DFT results

## wurtzite BeO (P63mc, #186), H interstitial defect next to a B-for-Be substitution, lowest formation energy configuration for each q
hybrid DFT (HSE06) results
remark: not checked against measurements
thermodynamic transition level ε(0/-2) relative to the valence band maximum at a hydrostatic volumetric strain of -1.5%: 7.754 eV
thermodynamic transition level ε(0/-2) relative to the valence band maximum at a hydrostatic volumetric strain of +1.5%: 7.507 eV
CTL (0/-2) referenced to the valence band edge, -2% in-plane biaxial strain on (001): 7.908 eV
CTL (0/-2) referenced to the valence band edge, +2% in-plane biaxial strain on (001): 7.204 eV
thermodynamic transition level (0/-2) relative to the valence band maximum, uniaxial stress along [100] giving -1% strain, energetically preferred orientation: 7.684 eV
thermodynamic transition level (0/-2) relative to the valence band maximum, uniaxial stress along [100] giving +1% strain, energetically preferred orientation: 7.536 eV

## a Si vacancy near the interface of HfO2/SiO2 on Si(110), 2.7 Å into the Si from interface 4, the lower (110) face of Si against SiO2, at a site bonded to 4 Si, Fermi level at the VBM of Si, against Si
DFT (r2SCAN) results
remark: one site in one model; not checked against measurements
formation energy for a defect charge of -1: 3.54 eV
formation energy for a defect charge of -2: 4.41 eV

## monoclinic ZrO2, La-for-Zr substitution next to a F-for-O substitution, charge 0, on the O site with 3 Zr at 2.05 to 2.16 Å, atom: O with 2 Zr at 1.99 to 2.11 Å and 1 La at 2.25 Å, 2.3 Å from the defect
HSE06 ΔSCF on r2SCAN geometries results
remark: such values missed their lab check
O 1s core-level shift relative to the same site in the perfect crystal: -0.33 eV
O 1s XPS chemical shift vs. the mean of all oxygen sites in the defect-free crystal: -0.58 eV

## the reaction HCOOH* → HCOO* + H* on Ru(0001) precovered with 1.9 chd per nm², 1.59 nm² cell, chd: 1,3-cyclohexadiene
harmonic transition-state theory on r2SCAN+rVV10//rev-vdW-DF2 results
remark: the same calculation in rev-vdW-DF2 missed its lab check on clean surfaces' barriers
log10(k1/s⁻¹), forward step, T = 200 °C: 13.0
log10(k1/s⁻¹), forward step, T = 300 °C: 13.1
log10(k1/s⁻¹), forward step, T = 400 °C: 13.1
log10 of the reverse reaction rate per site in s⁻¹ at unit coverages and 300 °C: -0.5

## rearranged form of amorphous InGaZnO4 with OH, then modified (added HF: 0.9 per nm²), recoil ejection of GaF from the surface, kick along the outward normal to the group GaF as a whole, which has 4 Ga-O bonds to the surface and whose Ga lies 1.70 Å below the highest atom, 1.16 nm² cell at 0 K, one trajectory after a recoil of 13.96 eV, the departing fragment being the kicked atoms with any ligands that hung on them, less any that have broken away
r2SCAN molecular dynamics results
remark: a learned potential made the glass
KE_⊥ of the departing fragment at 10.3 fs: 12.70 eV
KE_⊥ of the departing fragment at 19.3 fs: 10.90 eV
KE_⊥ of the departing fragment at 31.3 fs: 8.34 eV
KE_⊥ of the departing fragment at 43.3 fs: 5.88 eV
KE_⊥ of the departing fragment at 58.3 fs: 4.10 eV
KE_⊥ of the departing fragment at 76.3 fs: 3.53 eV

## amorphous 3:1:1 indium-gallium-zinc oxide, In atom (bonded to 6 O; to 5 O without the defect; 3.62 Å from the defect) at interstitial H (charge -1; as a hydroxyl; nearest metals Zn at 2.5 Å, In at 2.6 Å, In at 2.6 Å, Ga at 2.6 Å and In at 2.9 Å)
DFT (r2SCAN) results
remark: not checked against measurements; a learned potential made the glass; metals trap two of the electrons, and in HSE06 such forms are almost never as stable as charge +1; includes a lasting rearrangement of the glass; without the cell's charged background, about 0.2 eV higher per unit of positive charge; with the core hole its sign may differ
initial-state contribution to the In 1s binding energy shift from the average over In atoms in the defect-free film: 0.48 eV
In 1s binding energy shift in the initial-state approximation, relative to the same atom without the defect: 0.02 eV

## rhombohedral LaAlO3 (R-3c), Sb on Al's site, net spin 1 μB at charge +1 and 0 μB at charge 0
HISS + one-dimensional multiphonon theory with HSE06 coupling results
remark: one charge is never the lowest (negative U); other routes probably dominate; such values missed their lab check badly, and real capture can be far faster
direct multiphonon electron capture cross-section at 300 K, charge state +1: 6.9e-18 cm²

## ZB InAs, La-for-In substitution, charge state q = 0
DFT (PBEsol) results
remark: from a small supercell, whose images affect the defect strongly; the host's gap nearly or wholly closes in this functional
radial force constant kr between La and each of its 4 nearest As neighbours: 5.6 eV/Å²

## amorphous In-Ga-O with In:Ga = 1:5, O atom (bonded to 4 Ga; to 3 Ga without the defect; 3.64 Å from the defect) at an O vacancy holding one H (charge -1; as H on metal; the missing O was bonded to 3 Ga; nearest metals Ga at 1.9 Å, Ga at 2.1 Å, Ga at 2.2 Å, Ga at 3.2 Å and Ga at 3.3 Å)
DFT (r2SCAN) results
remark: not checked against measurements; a learned potential made the glass; metals trap two of the electrons, and in HSE06 such forms are almost never as stable as charge +1; without the cell's charged background, about 0.2 eV higher per unit of positive charge; with the core hole its sign may differ
initial-state contribution to the O 1s binding energy shift from the average over O atoms in the defect-free film: -0.09 eV
O 1s binding energy shift in the initial-state approximation, relative to the same atom without the defect: 0.12 eV

## amorphous 3:2:1 indium-gallium-zinc oxide, O atom (bonded to 2 In, 1 Ga and 1 Zn at 1.88 to 2.65 Å), sample 6, generated by quenching, no defect introduced
LAK on r2SCAN geometries results
remark: such values missed their lab check; a learned potential made the glass
¹⁷O quadrupolar coupling constant C_Q: 4.36 MHz

## wurtzite AlN, vacant Al site next to a Si-for-Al substitution, charge -1, spin 1/2, about C1 symmetry, nucleus: Al with 4 N at 1.87 to 1.90 Å, 1.87 Å from the atom with the most spin, the higher in isotropic coupling's size of 2 such
r2SCAN on HSE06 geometries results
remark: the isotropic part lacks core polarization
²⁷Al isotropic hyperfine coupling constant: -28.8 MHz
axial part b of the aluminum-27 hyperfine interaction (A∥ = A_iso + 2b): 0.77 MHz

## HfF4(-111), reaction Hf(Me2amd)* + F* + H(Me2amd)(g) → Hf(Me2amd)2* + HF(g) (Me2amd = N,N'-dimethylacetamidinate) at a top Hf atom (originally bonded to 6 F), surface area of 1.78 nm² per cell
HSE06-D3(BJ)//r2SCAN+rVV10 results
remark: not checked against measurements
reaction energy of ligand uptake: -0.07 eV

## Ti on Si's site near the interface of SiO2 on Si3N4, 1.1 Å into the amorphous SiO2 from interface 2, at a site bonded to 1 N + 3 O
hybrid DFT (HSE06) results
remark: one site in one model; this method missed its lab check
(0/-1) charge transition level above the VBM of amorphous Si3N4: 2.79 eV
(0/-1) charge transition level below the CBM of amorphous Si3N4: 1.65 eV
(0/-1) charge transition level above the VBM of amorphous SiO2: 5.13 eV
(0/-1) charge transition level below the CBM of amorphous SiO2: 2.34 eV

## zinc-blende InP, In antisite on the P site, charge 0, spin 1, about C3v symmetry, nucleus: In with 4 In at 2.65 to 2.79 Å, part of the defect and with the most spin
DD-PBE0 on HSE06 geometries results
remark: the isotropic part lacks core polarization
Fermi contact hyperfine parameter a of ¹¹⁵In: -148 MHz
axial hyperfine parameter b for indium-115 (with A∥ = a + 2b): -68.7 MHz

## hydroxylated (111)-oriented slab of bixbyite Y2O3 with 3.1 bridged OH groups per nm², O atom (in C2H3O2; bonded to C, and to 2 Y of the surface) of reacted acetic acid (split into C2H3O2 (on Y) and H (on O)), surface coverage 0.52 nm⁻²
PBEsol ΔSCF on r2SCAN+rVV10 geometries results
remark: not checked against measurements; other products may be lower
chemical shift ΔEb of the oxygen 1s binding energy relative to oxygen bonded to carbon in AcOH vapour: -2.34 eV

## monoclinic HfO2(-111) fluorinated to 18.3 F atoms/nm², surface Hf atom (bonded to 3 O and 4 F, and to C of the adsorbate; 2.2 Å below the adsorbate-free surface's top heavy atom) beside intact adsorbed AlEt3, surface coverage 0.76 nm⁻²
r2SCAN on r2SCAN+rVV10 geometries results
remark: the surface is metastable, as it has a lower form; partly dissociated, with a bond stretched by over 18%; a bond of the surface opens; less sure, as electrons probably drifted into a level that the hole pulls down
Bader charge on core-ionised Hf, counting the hole's positive charge: 2.67 e

## wurtzite CdSe, Bi-for-Se substitution
r2SCAN+rVV10 results
remark: the spin is unsure
number of unpaired electrons in the +3 charge state: 0.0
number of unpaired electrons in the +1 charge state: 2
number of unpaired electrons in the 0 charge state: 1
number of unpaired electrons in the -1 charge state: 0.0
Bi site-projected magnetic moment inside the PAW augmentation sphere, defect charge +1: 0.82 μB
Bi site-projected magnetic moment inside the PAW augmentation sphere, defect charge 0: 0.40 μB

## α-cristobalite SiO2(101) with 4.9 single silanols per nm², O atom (in C2CoNO3; bonded to C; one of 2 alike) of the adsorbed product of the step Co(CO)3(NO) → Co(CO)2(NO)* + CO, coverage 0.61 per nm²
PBEsol ΔSCF on r2SCAN+rVV10 geometries results
remark: not checked against measurements; the product may have lower forms
chemical shift ΔEb of the oxygen 1s binding energy relative to oxygen bonded to carbon in Co(CO)3(NO) vapour: -1.04 eV

## ZnSe (F-43m) with Li replacing 3.12% of the Zn atoms (6.9×10²⁰ cm⁻³), non-SOC calculation, ordered array of neutral impurities, host at its undoped r2SCAN lattice constants
LAK on r2SCAN geometries results
remark: not checked against measurements
εv − εF: 0.135 eV
energy difference between the conduction band edge and the Fermi level (Ec − EF): 2.509 eV

## amorphous SnO2, one Kr atom, at one cell's bottleneck, in a ring of 5 Sn and 5 O atoms, centred 1.64 Å from the nearest atom of the undisturbed glass, closest contact Kr to O 2.59 Å
r2SCAN on r2SCAN+rVV10 geometries results
remark: not checked against measurements; a learned potential made the glass; bonds of the glass change
permeation barrier (highest point on the lowest-barrier path through the glass, relative to the free gas): 5.07 eV
migration barrier from the lowest-energy site to the highest saddle point on the most favorable path through the glass: 3.09 eV

## Ge(SiH3)(OH)2-SiH3 + H2O2 reaction in water (Ge–Si bond oxidation, cluster model of SiGe), oxidation via a stepwise pathway, no additional explicit solvent water, etchant at 1 M
PBE0-D3(BJ)/SMD//B3LYP-D4 results
remark: this method missed its lab check; ωB97M-V's barriers for Ge and SiGe are far above those from measured etch rates
largest free energy barrier at 25 °C measured from the reactants or any preceding minimum: 111.4 kJ mol⁻¹
per-bond log10 TST rate (rate in s⁻¹) for 1 M etchant at T = 25 °C: -6.7

## polar o-ZrO2 co-doped on the cation sublattice with Sr (3.12%) and Ta (6.25%), zero stress, one Zr29Ta2SrO64 SQS supercell, coherent switching path through the t-phase
HSE06 on r2SCAN+rVV10 geometries results
remark: not checked against measurements
polarisation switching barrier: 38.6 meV per formula unit

## gas-phase ligand exchange between SiHCl(CH3)2 and SiH4 to form SiH2ClCH3 and SiH3CH3
PBE0-D3(BJ)//ωB97X-D3(BJ) results
remark: not checked against measurements
molar reaction enthalpy ΔrH at T = 298 K: 11.5 kJ mol⁻¹

## Pd2In (Pnma), averaged over orientations, single crystal with fully diffuse surfaces
r2SCAN+SOC + a Boltzmann size-effect model results
remark: not checked against measurements; its bulk resistivity comes from a calculation that missed its lab check
ρ_film (5 nm, 295 K): 29.9 μΩ-cm
ρ_film (10 nm, 295 K): 22.3 μΩ-cm
ρ_film (20 nm, 295 K): 18.2 μΩ-cm
ρ_film (50 nm, 295 K): 15.6 μΩ-cm